LDA gives a 3-layer stack of H-MoTe2 in AbA BcB AbA stacking (sites lettered from the bottom, anions in capitals, in an applied vertical field D/ε0, positive upward, atoms held fixed, steps are vacuum above minus below, without the applied field's own drop) (remark: not checked against measurements) a potential step ΔV under a vertical field of -2 V/nm of -3795.5 mV, a potential step ΔV under a vertical field of -1 V/nm of -1898.9 mV, a potential step ΔV under a vertical field of -0.4 V/nm of -759.7 mV, a potential step ΔV under a vertical field of 0 V/nm of 0.0 mV, a potential step ΔV under a vertical field of 0.4 V/nm of 759.7 mV and a potential step ΔV under a vertical field of 1 V/nm of 1898.9 mV.